DFT results

We ran r²SCAN on Pb2FeI6 (No. 225) and found that its atomic volume is 33.6 Å3/atom.